Computed values

iridium pernitride (IrN2) [P21/c], (001) surface plane, film 9.3 angstroms in thickness by SCAN (remark: doubtful: it includes the strain energy of another functional's geometry) -> surface formation energy 0.52 J m⁻²
AgCsMgS2 [Cmme] by r²SCAN -> median energy of optical excitations 6.489 eV